Ca2PtPdSn4 [Amm2], Ag substituting for Pd, 1 in 4
functional: HSE06 hybrid DFT
substitution energy: 1.69 eV

tetragonal V$_{5}$Se$_{4}$ [I4/m], Si on the vanadium site (12-fold site), 1 in 15
functional: HSE06 hybrid DFT
remark: doubtful: it includes the strain energy of another functional's geometry
substitution energy: 0.64 eV

tetragonal ZnCN$_{2}$ (zinc cyanamide) [I-42d], Hg on the Zn site, 1 in 12
functional: AM05
remark: doubtful: it includes the strain energy of another functional's geometry
substitution energy: 2.20 eV

tetragonal Mg$_{4}$Pt$_{5}$Al [P4/mmm], Ga on the Al site, 1 in 4
functional: BEEF-vdW
remark: doubtful: it includes the strain energy of another functional's geometry
substitution energy: 1.02 eV

Cd6ZnSTe6 [P1], Ga substituting for Cd (site 3 of 6), 1 in 12
functional: r2SCAN meta-GGA
substitution energy: 1.19 eV

LuHCl, F on the H site in a sheet, 1 in 8
functional: r²SCAN+rVV10
substitution energy: -3.90 eV

monoclinic ZrTi$_{4}$Ir [C2/m], Ag on the Ti site (13-fold site), 1 in 24
functional: PET-MAD-S 1.6 (machine-learned potential)
substitution energy: 0.65 eV

hcp Ag [P63/mmc], In substituting for Ag, 1 in 36
functional: DFT (PBEsol)
remark: doubtful
substitution energy: -0.59 eV

cubic ZrCo$_{4}$Au [F-43m], Ir on the Co site, 1 in 16
functional: DFT (PBEsol)
substitution energy: -0.11 eV

trigonal ordered Hf$_{0.8}$Zr$_{0.2}$S$_{2}$ [P-3m1], In on the Hf site (site 2 of 2), 1 in 12
functional: rVV10
substitution energy: 4.53 eV

Ti4Nb2CN5 [C2/m], Cl substituting for N (site 3 of 3), 1 in 15
functional: DFT (PBEsol)
substitution energy: 3.65 eV

monoclinic Ag$_{2}$HgSiS$_{2}$Se$_{2}$ [C2], As on the Se site, 1 in 8
functional: r²SCAN+D3(BJ)
remark: doubtful: it includes the strain energy of another functional's geometry
substitution energy: 1.28 eV

trigonal Ba$_{3}$LaTa$_{2}$O$_{9}$ [P-3m1], Nb on the Ta site, 1 in 6
functional: DFT (PBEsol)
substitution energy: 0.34 eV

AlB2-type scandium diboride, O on the B site, 1 in 16
functional: r²SCAN+D3(BJ)-ATM
substitution energy: -0.55 eV

Ga5AlSb6 [Pmm2], Pb substituting for Al, 1 in 4
functional: DFT (PBEsol)
remark: doubtful
substitution energy: 1.02 eV

CdI2-type zirconium ditelluride, Ag on the Zr site, 1 in 9
functional: optB88-vdW
remark: doubtful: it includes the strain energy of another functional's geometry
substitution energy: 3.81 eV

trigonal TaSi$_{2}$ (tantalum disilicide) [P3$_{1}$12], Ru on the Si site, 1 in 18
functional: HSE06 hybrid DFT
substitution energy: 1.69 eV

M-type lutetium tantalate [C2/c], Co on the Ta site, 1 in 4
functional: HSE06 hybrid DFT
substitution energy: 10.04 eV

trigonal Nb$_{4}$Mo$_{5}$ [P-3m1], Ta on the Nb site (next to 8 Mo and 6 Nb), 1 in 16
functional: MACE-MPA-0 (machine-learned potential)
substitution energy: -0.16 eV

rhombohedral CaScS$_{2}$ [R-3m], Mg on the Ca site, 1 in 7
functional: r2SCAN meta-GGA
substitution energy: 1.92 eV

chalcopyrite CuGaS2 [I-42d], Ge substituting for S, 1 in 16
functional: SevenNet-l3i5 (machine-learned potential)
substitution energy: 1.91 eV

YAgAl [P31m], Mg substituting for Ag (next to 6 Al and 3 Y), 1 in 9
functional: PET-OMat-S (machine-learned potential)
substitution energy: 0.88 eV

triclinic Mg$_{13}$Ag$_{2}$ [P-1], In on the Ag site, 1 in 6
functional: DFT-LDA
remark: doubtful: it includes the strain energy of another functional's geometry
substitution energy: 0.27 eV

tetragonal MnNiN$_{2}$ [I-42d], Fe on the Ni site, 1 in 8
functional: DFT (PBEsol)
substitution energy: -0.80 eV